Computed values

YIn2N3 (space group Cmc21, orthorhombic)
functional: HSE06 hybrid DFT
calculated band gap: 2.22 eV

La4OsCI2 (space group P-3m1, trigonal)
functional: r2SCAN meta-GGA
formation energy: -0.84 eV/atom

GeTa8TeO25 (space group I-4, tetragonal)
functional: HSE06 hybrid DFT
net magnetic moment: 0.00 μB/atom

Li3InBi2 (space group I-42d), (110) surface
functional: r2SCAN+rVV10
ionization energy: 4.15 eV